Calculated properties

When Au3SI [R3m] is calculated with HSE, the calculated Eg^dir is 3.28 eV.
We ran GGA-PBE on LaCoTeO6 [P-31c] and found that its calculated Eg^dir is 1.45 eV.
We ran HSE on SrCdSiS4 [Ama2] and found that its calculated Eg^dir is 3.94 eV.
We ran HSE on La2SeS2 [Pnma] and found that its calculated Eg^dir is 1.49 eV.
We ran r²SCAN on Li5GaS4 [P21/m] and found that its calculated Eg^dir is 3.66 eV.
When CsTlLu2Se4 [P2/m] is calculated with HSEsol, the calculated Eg^dir is 2.35 eV, the crystallographic density Dx is 7.15 g/cm³ and the E_compound − E_competing phases is 39 meV atom⁻¹.
When NaLi2BN2 [P42/mnm] is calculated with GGA-PBE, the calculated Eg^dir is 3.55 eV.
We ran r²SCAN on Li3BiF6 [Cmc2_1] and found that its calculated Eg^dir is 5.76 eV.
Experimentally, VMoO5 (P4/n) has an optical gap of 0.9 eV (direct allowed extrapolation, lower of two edges, photoacoustic spectroscopy). We ran r2SCAN+rVV10 on VMoO5 [P4/n] and found that its calculated Eg^dir is 1.23 eV.
We ran HSE on ZnMn3Te4 [I-42m] and found that its calculated Eg^dir is 2.79 eV.
We ran HSE on Li3N [R3m] and found that its calculated Eg^dir is 3.48 eV.
Measurements on CuSO4 (chalcocyanite, Pnma) find a density of 3.902 g/cm³ (synthetic, from X-ray cell). When CuSO4 [C2/c] is calculated with r2SCANh, the calculated Eg^dir is 3.42 eV and the crystallographic density Dx is 3.47 g/cm³.